Calculated properties

1. Cu4 W1 (R-3m): r²SCAN computed E_gap 0.00 eV
2. Y5Ga (P4/mmm): r²SCAN (remark: doubtful) ωp ∥ c 2.508 eV
3. Bi2 Se6 Sr3 (R-3m), uniaxial strain ε = -1% along [1-100]: MACE-MPA-0+D3(BJ) (machine-learned potential) (remark: without LO-TO splitting) highest Γ-point phonon frequency 197 1/cm
4. Ti3In (I4/mmm), +2% uniaxial strain along [001]: HSE cell volume per atom 18.1 Å^3/atom
5. KAuI2 (P63/mmc): HSE E_form -0.94 eV per atom
6. Ge1 Mg2 Se4 (Fd-3m): r²SCAN theoretical density 4.498 g/cm3, average nearest-neighbor distance ⟨dNN⟩ 2.490 Å, unit-cell edge length a 10.89 Å, average first-shell bond length around the Se site 2.409 Å
7. Cd1 Te4 Zn3 (P-4m2), biaxially strained by +1.6% in the (001) plane: CAM-B3LYP computed Eg^dir 4.258 eV
8. Ge1 O6 Te1 Zn1 (P312): r²SCAN lowest ω_opt(Γ) (< 0 if imaginary) 137.8 1/cm, average high-frequency dielectric constant 3.900, isotropically averaged refractive index n(λ → ∞) 1.975, extraordinary minus ordinary refractive index -0.155
9. Cs2 Li1 Na1 S2 (P-4m2): GGA-PBEsol Debye temperature ΘD from the average sound velocity 203.3 K
10. B2 Hf1 Ru2 (I4/mmm): GGA-PBEsol incompressibility 261 GPa
11. Mg2 S3 Se1 Zn2 (Pm): r²SCAN (remark: without LO-TO splitting) highest Γ-point phonon frequency 355 1/cm
12. Ba1 Cu1 Sc1 Se3 (P2_1/m): GGA-PBEsol arithmetic mean of the Voigt and Reuss shear moduli 30.32 GPa, Young's modulus (Voigt–Reuss–Hill average) 76.21 GPa, ν_VRH 0.257, polycrystalline P-wave velocity 4.084 km/s, aggregate shear-wave velocity VS 2.337 km/s
13. Br3 I1 Rb4 (Cmmm): evGW@r2SCAN computed Eg^dir 7.219 eV
14. bismuth orthoniobate (P-1): LDA (remark: doubtful: it includes the strain energy of another functional's geometry) E_form -2.40 eV per atom
15. Sc1 Zr3 (Pmm2): GGA-PBEsol E_form -0.02 eV per atom
16. Be1 Cd2 Se4 Zn1 (R3m): GGA-PBEsol (remark: doubtful) static dielectric constant 10.7